First-principles data

crystal & space group & system & measured & functional & remark & result \\
\hline
tetragonal Y$_{2}$ReO$_{5}$ & P4/n & - & - & GGA-PBE & doubtful: it includes the strain energy of another functional's geometry & heat of formation -2.8 eV atom⁻¹ \\
rhombohedral strontium orthovanadate & R-3m & uniaxial [0001] strain of -1.2% & - & GGA-PBEsol & - & energy difference ΔE with respect to the unstrained lattice 1.056 meV per atom; tension-positive uniaxial stress -1.987 GPa \\
SnGeSi2O8 & Cmmm & - & - & r²SCAN & - & heat of formation -2.3 eV atom⁻¹ \\
4H-SiC & P63mc & - & hole mass = 1 m_e (4H, 300 K) & PBE+D3(BJ) & - & hole conductivity effective mass (directional harmonic mean) 0.613 mₑ \\
rhombohedral GePb$_{2}$C$_{2}$ & R3m & - & - & PET-OMAD-S (machine-learned potential) & - & elastic stiffness constant C$_{44}$ 5.15 GPa; Poisson's ratio (Hill) 0.347 \\
tetragonal Y$_{2}$CoAl$_{8}$ & P4/mmm & - & - & WC & - & DOS within ~0.4 eV of E$_{F}$ 0.328 states/eV per atom \\
orthorhombic Ga$_{2}$AlP$_{3}$ & Imm2 & shear strain of +2.25% between the [001] and [100] directions & - & LDA & - & energy difference ΔE with respect to the unstrained lattice 2.095 meV per atom; shear component of the stress tensor 1.490 GPa \\
AgIn & P3m1 & - & - & revPBE & - & average v$_{F}$ 9.404 10⁵ m/s \\